DFT results

monoclinic Ga3P2As [Cc, #9] by GGA-PBE (remark: doubtful: it includes the strain energy of another functional's geometry) -> ΔE_f -0.39 eV per atom
WC-type NbN [P-6m2] by GGA-PBE -> ΔE_f -1.17 eV per atom [experimental value: NbN (phase not stated): formation enthalpy = -59 kcal/mol (298 K)]
cubic Fe-Co-Cu-Pb compound FeCoCuPb [F-43m, #216] by PET-OMat-S (machine-learned potential) -> ΔE_f 0.43 eV per atom
fluorite-type PtSn2 [Fm-3m, #225] by PET-OMat-S (machine-learned potential) -> ΔE_f -0.45 eV per atom
BaMg2Bi2 [P-3m1] by DFT-LDA -> ΔE_f -0.70 eV per atom
monoclinic ordered Sn0.25Si0.25Ge0.5 [P2, #3] by GGA-PBEsol (remark: doubtful: it includes the strain energy of another functional's geometry) -> ΔE_f 0.20 eV per atom
rhombohedral AgHF2 [R-3m, #166] by r²SCAN+D4 -> ΔE_f -1.40 eV per atom
tetragonal hafnium niobium oxide (Hf3NbO8) [P4/mmm, #123] by RPBE (remark: doubtful: it includes the strain energy of another functional's geometry) -> ΔE_f -2.91 eV per atom
tetragonal ZrGeO4 [P-4m2, #115] by GGA-PBE -> ΔE_f -2.24 eV per atom
tetragonal ordered Ta0.75Nb0.25C [I4/mmm, #139] by optB88-vdW (remark: doubtful: it includes the strain energy of another functional's geometry) -> ΔE_f -0.72 eV per atom
trigonal bismuth gallium aluminum nitride (BiGa3Al2N6) [P3m1, #156] by PBE+D3(BJ) (remark: doubtful: it includes the strain energy of another functional's geometry) -> ΔE_f -0.56 eV per atom
cubic Mg-Li-Sn compound MgLiSn [F-43m, #216] by PET-OMAD-S (machine-learned potential) -> ΔE_f -0.13 eV per atom